Computed values

When orthorhombic Zn3Ge3P4F4 in Imm2 (under 6 GPa) is calculated with PBE (remark: doubtful), the longest F–X distance (X = first-shell neighbor) is 2.360 angstrom.